Simulation summary

wurtzite AlP (P6₃mc, no. 186), +2% uniaxial strain along [1-100]; PBEsol+D3(BJ); frequency of the lowest Γ-point optical mode (negative values denote imaginary frequencies) 94.27 cm⁻¹; average high-frequency dielectric constant 8.410; n∞ (orientational average) 2.900; vs expt.: unstrained AlP (sphalerite, F-43m): electronic permittivity 7.5 (derived from refractive index measurements); unstrained AlP (zincblende, F-43m): refractive index 3 (300 K)
PtGe (F-43m), on the lattice of SnGe; DFT-PBE; N(E) within ~0.2 eV of EF 0.616 states/eV per atom; mean Fermi speed 6.272 10⁵ m/s
Ca₃PbF₈ (Cmmm, no. 65); DFT (LDA); computed minimum direct energy gap 4.958 eV
As4P3Br3, sheet, +1.2% uniaxial strain along a shortest lattice vector; PET-OMat-S (machine-learned potential); strain energy 0.858 meV atom⁻¹; uniaxial stress (tension positive) 0.489 N/m
B1 HfC; DFT (LDA); V/N 12.0 Å³ per atom
V₅B₂Si T2 phase, +3% uniaxial strain along [110]; LAK; computed band gap Eg 0.00 eV
MgPdF₄ (Cmmm, no. 65), +2% biaxial strain in the (010) plane; DFT-PBE; computed band gap Eg 0.00 eV
TaNbP2 (Imm2), Imm2 order with 33% unlike pairs; PET-OMAD-S (machine-learned potential); E_rel (reference: Imm2 ordering, 17% unlike pairs) -1.056 meV atom⁻¹